Simulation summary

At the r2SCAN+rVV10 level, Pt<sub>9</sub>Te<sub>7</sub> (space group R3m, No. 160) shows a formation energy of -0.22 eV per atom.

According to r2SCAN meta-GGA, Na<sub>2</sub>Ge<sub>2</sub>O<sub>5</sub> (sodium digermanate) (space group Pbca, No. 61) has a bulk modulus of 42 GPa.

According to HSE06 hybrid DFT, Sr<sub>5</sub>Bi<sub>2</sub>Te<sub>2</sub> (space group R-3m, No. 166) has a calculated least direct gap of 2.09 eV and a calculated band gap with spin-orbit coupling of 1.47 eV.

According to HSE06 hybrid DFT, Al<sub>7</sub>As<sub>5</sub>S<sub>3</sub> (space group Pmc2<sub>1</sub>, No. 26) has a calculated least direct gap of 3.01 eV and a calculated band gap with spin-orbit coupling of 2.77 eV.

According to r2SCAN meta-GGA, YRhTe(110) (space group F-43m, No. 216) (remark: on (110), next to Rh and Y) has an energy of H2's fragments side by side in r2SCAN of -1.11 eV.

At the HSE06 hybrid DFT level, BeP<sub>2</sub> (beryllium diphosphide) (space group C2/c, No. 15) shows a calculated least direct gap of 1.66 eV.

According to r2SCAN+rVV10, CaPbTe<sub>2</sub> (space group I4<sub>1</sub>/amd, No. 141) has a density of 6.27 g/cm³, an energy above competing phases of 13 meV/atom and a cohesive energy of 3.78 eV/atom.

At the r2SCAN meta-GGA level, Y<sub>3</sub>InAs<sub>2</sub>Te<sub>2</sub> (space group P6<sub>3</sub>/mmc, No. 194) shows a net magnetic moment of 0.00 μB per atom.

According to r2SCAN+rVV10, LiMgMnIn<sub>12</sub>Ga<sub>2</sub>As<sub>16</sub> (space group C2, No. 5) has a formation energy of -0.38 eV per atom.

According to r2SCAN+rVV10, PrClF<sub>2</sub> (space group P2<sub>1</sub>/m, No. 11) has a density of 4.99 g/cm³ and an energy above competing phases of 13 meV/atom.

At the r2SCAN meta-GGA level, WNiPt (space group Pmmn, No. 59) shows a net magnetic moment of 0.00 μB per atom.

At the r2SCAN meta-GGA level, MgTa<sub>2</sub>N<sub>3</sub> (space group P6<sub>3</sub>/mcm, No. 193) shows a bulk modulus of 295 GPa.

According to r2SCAN meta-GGA, TiCoPo (space group F-43m, No. 216) has a shear modulus of 39 GPa and a Young's modulus of 103 GPa.

At the r2SCAN meta-GGA level, MnOs<sub>2</sub>(010) (space group Cmcm, No. 63) shows a work function of 4.79 eV.

According to r2SCAN meta-GGA, Zr<sub>4</sub>NbGe<sub>3</sub>(211) (space group I4/mcm, No. 140) has a work function of 3.21 eV.

At the r2SCAN+U level, Au4MoO5 (space group I-4) shows a net magnetic moment of 0.00 μB per atom.

At the r2SCAN meta-GGA level, Hf<sub>5</sub>In<sub>3</sub>N<sub>3</sub> (space group R3m, No. 160) shows a formation energy of -1.15 eV per atom.

At the r2SCANh level, La<sub>16</sub>Ir<sub>15</sub>SbO<sub>48</sub> (space group P-1, No. 2) shows a volume of 12.8 Å³ per atom.

At the r2SCAN meta-GGA level, Pb8Zr7TcO23F (space group P1) shows a formation energy of -2.57 eV per atom.

According to r2SCAN meta-GGA, Sc<sub>5</sub>Ge<sub>4</sub>(001) (space group Pnma, No. 62) (remark: perhaps lowered by a distortion) has a surface energy of 1.33 J/m².

At the HSE06 hybrid DFT level, BaZnO<sub>2</sub> (barium zincate) (space group P3<sub>1</sub>21, No. 152) shows a net magnetic moment of 0.00 μB per atom.

According to DD-r2SCANH with spin-orbit coupling, ordered Sr<sub>0.5</sub>Ca<sub>0.5</sub>Be<sub>2</sub>Al<sub>2</sub>N<sub>4</sub> (space group P4/m, No. 83) has an excess of the least direct gap over the band gap by DD-r2SCANH of 0.11 eV.

According to r2SCAN meta-GGA, LaYCu<sub>2</sub>O<sub>2</sub>Se<sub>2</sub>(102) (space group P4mm, No. 99) has a surface energy of 0.64 J/m².

At the r2SCAN+rVV10 level, Rb<sub>9</sub>Sc<sub>8</sub>O<sub>16</sub> (space group Cmmm, No. 65) shows a net magnetic moment of 0.00 μB per atom.

At the r2SCAN0 level, HfSi<sub>23</sub>O<sub>48</sub> (space group C2/m, No. 12) shows a volume of 7.8 Å³ per atom.

At the r2SCAN meta-GGA level, Sr<sub>6</sub>Mo<sub>5</sub>O<sub>20</sub>(AsO<sub>4</sub>) (space group P-1, No. 2) shows a density of 4.64 g/cm³, an energy above competing phases of 34 meV/atom and a cohesive energy of 5.68 eV/atom.

At the r2SCAN meta-GGA level, Re<sub>3</sub>B<sub>4</sub> (space group P-3m1, No. 164) shows a bulk modulus of 360 GPa.

According to r2SCAN meta-GGA, CsTlLa<sub>2</sub>Th<sub>2</sub>Ti<sub>2</sub>O<sub>12</sub> (space group Pmma, No. 51) has a net magnetic moment of 0.00 μB per atom.

At the r2SCAN meta-GGA level, NaGdTiO<sub>4</sub> (space group Pbcm, No. 57) shows a net magnetic moment of 0.00 μB per atom.

According to HSE06 hybrid DFT, Lu2W3O12 (space group Pbcn) has a calculated band gap of 6.23 eV.

At the r2SCAN+U level, Sr<sub>2</sub>ScV<sub>2</sub>O<sub>9</sub> (space group P2<sub>1</sub>/m, No. 11) (remark: the magnetic order is undecided) shows a net magnetic moment of 0.07 μB per atom.

At the r2SCAN meta-GGA level, the He interstitial in NaZr<sub>8</sub>TaC<sub>8</sub>Sb<sub>2</sub> (space group P31m, No. 157) shows a binding energy of one added He atom of -0.73 eV, a volume that one added He atom takes up of 3.1 Å³ and a change of the cell's net moment with one He atom added of 0.00 μB.